{"formula": "Ca7 Mo4 O19", "sg": "C2/m, #12", "xc": "G0W0 from r2SCAN", "electron energy at the onset of rapid impact ionization from G0W0 [eV]": 8.69, "calculated G₀W₀ bandgap E_g entering the impact ionisation rates [eV]": 3.87, "onset energy of fast impact ionization for holes (G0W0) [eV]": 4.8, "one-shot GW lifetime of electrons 15 eV above the bottom of the conduction band [fs]": 1.12}
{"formula": "Pb4ZrTi3O12", "sg": "I4mm", "xc": "G0W0 from r2SCAN", "electron energy at the onset of rapid impact ionization from G0W0 [eV]": 8.21, "calculated G₀W₀ bandgap E_g entering the impact ionisation rates [eV]": 3.83, "onset energy of fast impact ionization for holes (G0W0) [eV]": 6.7, "one-shot GW lifetime of electrons 15 eV above the bottom of the conduction band [fs]": 0.77}
{"formula": "zinc-blende beryllium polonide", "xc": "G0W0 from r2SCAN", "electron energy at the onset of rapid impact ionization from G0W0 [eV]": 6.12, "calculated G₀W₀ bandgap E_g entering the impact ionisation rates [eV]": 2.69, "onset energy of fast impact ionization for holes (G0W0) [eV]": 12.9, "one-shot GW lifetime of electrons 15 eV above the bottom of the conduction band [fs]": 0.56}
{"formula": "I4 K1 Nb1 S1", "sg": "C2, #5", "xc": "G0W0 from r2SCAN", "electron energy at the onset of rapid impact ionization from G0W0 [eV]": 6.17, "one-shot GW lifetime of electrons 15 eV above the bottom of the conduction band [fs]": 0.78, "calculated G₀W₀ bandgap E_g entering the impact ionisation rates [eV]": 2.45}
{"formula": "ZnTe (zinc telluride)", "expt.": "band gap 2.25 eV (cubic, 300 K)", "xc": "G0W0 from r2SCAN", "electron energy at the onset of rapid impact ionization from G0W0 [eV]": 6.4, "calculated G₀W₀ bandgap E_g entering the impact ionisation rates [eV]": 2.54, "onset energy of fast impact ionization for holes (G0W0) [eV]": 11.0, "one-shot GW lifetime of electrons 15 eV above the bottom of the conduction band [fs]": 0.57}